Compound & Symmetry & Method & Result \\
\hline
Cd$_2$Hg$_2$STe$_3$ & P3m1, trigonal & DFT (LDA) & volume 31.1 Å³ per atom \\
VMo$_2$TaTe$_8$ (vanadium molybdenum tantalum telluride) & P3m1, trigonal & DFT (r2SCAN) & net magnetic moment 0.14 μB per atom \\